DFT results

Ge2N2O (Cmc21), (010) face, 8.7 Å film / SevenNet-0 (machine-learned potential) / γ_surf: 1.46 J m⁻²
Fe2P-type Pt2Ge (P-62m), (10-10) surface, 5.9 Å film / PBEsol / nearest-neighbor distance averaged over all atoms: 2.514 Å / extent of the slab's atomic coordinates along the surface normal: 4.200 Å / minimum interatomic distance: 2.503 Å